Calculated properties

compound  space group  case  theory  remark  result
AuBiTe  P213  (001) surface, 13.8 Å film  HSE06  doubtful: it includes the strain energy of another functional's geometry  specific surface energy 0.2 J m⁻²
MoCu5  R-3c  neutral Cu vacancy (next to 9 Cu and 3 Mo), 36-atom cell  PBEsol  -  density of states N(E) averaged over approximately E_F ± 0.4 eV 0.815 states/eV per atom
Cu2Al3  P-3m1  point defect Fe(Cu), 1 in every 12 substituted  HSE06  doubtful: it includes the strain energy of another functional's geometry  ΔE_sub -0.2 eV
BaVF6  R-3  -  WC  -  largest local spin magnetic moment μ_spin 0.921 Bohr magnetons
Ta3W2Mo3  R-3m  -  vdW-DF  -  density of states N(E) averaged over approximately E_F ± 0.4 eV 0.560 states/eV per atom
Ir3Pt  P4/mmm  Ni substituting for Pt, 1 in 8  BEEF-vdW  -  density of states N(E) averaged over approximately E_F ± 0.4 eV 1.186 states/eV per atom
CaMnOS(100) slab  Cmc21  5.6 Å slab  r2SCAN+rVV10  not the ground state  EA 2.7 eV
PdBiSe  P213  -  HSE06  -  density of states N(E) averaged over approximately E_F ± 0.4 eV 0.335 states/eV per atom
Zr3GeO8  P-43m  -  rigid-ion Morse (force field)  -  K_0 256 GPa
Mg5Ag6Al  C2/m  -  r2SCAN+SOC  -  density of states N(E) averaged over approximately E_F ± 0.4 eV 0.254 states/eV per atom
TaV2 Laves phase  Fd-3m  point defect Mg(Ta), 1 in every 8 substituted  r2SCAN+SOC  -  density of states N(E) averaged over approximately E_F ± 0.4 eV 1.094 states/eV per atom
rhombohedral Mn5Al8  -  point defect Ir(Al) (next to 9 Al and 3 Mn), 1 in every 16 substituted  PBEsol  -  ΔE_sub -2.1 eV
Gd5Se2O10Br3  C2/m  point defect Nb(Se), 1 in every 4 substituted  PET-OMat-S (machine-learned potential)  -  ΔE_sub -3.7 eV
Ca2CdO3  P-3m1  -  PBEsol  -  theoretical width of the largest electronic gap close to E_F 2.388 eV; theoretical gap between the highest occupied and lowest unoccupied levels 2.388 eV
Ca2Pt4Zn3Sn  P-4m2  point defect Al(Zn) (5-fold site), 1 in every 12 substituted  HISS  -  density of states N(E) averaged over approximately E_F ± 0.4 eV 0.273 states/eV per atom
Ni2SnAs  Pmmn  point defect Cd(Sn), 1 in every 8 substituted  HSE06  -  ΔE_sub 0.6 eV
NbPtS2Se2  Pm  2D slab, layer count 1  r2SCAN+D3(BJ)  -  cleaving energy 0.5 J m⁻²
La6Ni4N6Sb3P  Amm2  -  r2SCAN+rVV10  -  density of states N(E) averaged over approximately E_F ± 0.4 eV 0.310 states/eV per atom
AlB4N5  I-4  -  GFN1-xTB (tight binding)  -  theoretical width of the largest electronic gap close to E_F 4.822 eV; theoretical gap between the highest occupied and lowest unoccupied levels 4.822 eV
CsH2N  P21/m  (110) surface, 9.6 Å film  HSE12s  -  EA 0.8 eV
Mn2Ge  -  (10-10) film, about 14 Å thick, with Ni for the outermost Mn  HSE06  -  net magnetic moment μ 2.1 Bohr magnetons per atom
Au8Ag3Ga2  Cmmm  -  PBEsol  -  minimum optical phonon frequency ω_min at the Γ point (imaginary modes negative) 39.30 cm-1
TiNbVIr  F-43m  (110) surface, 8.7 Å film  r2SCAN  -  density of states N(E) averaged over approximately E_F ± 0.2 eV 0.945 states/eV per atom
Sr3Zn2Ga  P-3m1  -  AM05  -  density of states N(E) averaged over approximately E_F ± 0.4 eV 0.605 states/eV per atom
SrCaCr2O8(100) slab  I-4m2  7.4 Å slab  r2SCAN+rVV10  -  theoretical E_g^dir 2.986 eV
ordered MgS0.25Se0.75  Pmn21  point defect P(S), 1 in every 4 substituted  r2SCAN  -  total magnetization of the cell 1 Bohr magnetons; largest local spin magnetic moment μ_spin 0.469 Bohr magnetons
ordered In0.4Ga0.6Sb(100) slab  I-4m2  6.7 Å slab  r2SCAN+rVV10  -  E_vac − E_VBM 4.7 eV
ordered Mg0.5Cd0.5Se(010) slab  Cm  6.4 Å slab  r2SCAN  -  specific surface energy 0.5 J m⁻²
Fe3Ir(0001) slab  R-3m  3.4 Å slab  r2SCAN  -  work function Φ 4.0 eV
Nb4WC2N3  P3m1  point defect O(C) (site 1 of 2), 1 in every 8 substituted  PBEsol  -  density of states N(E) averaged over approximately E_F ± 0.4 eV 0.275 states/eV per atom
ilmenite-type calcium tin oxide  -  point defect Y(Ca), 1 in every 8 substituted  r2SCAN  -  ΔE_sub 0.2 eV
ReCl2Br2  Immm  -  r2SCAN+D3(BJ)  -  largest local spin magnetic moment μ_spin 1.200 Bohr magnetons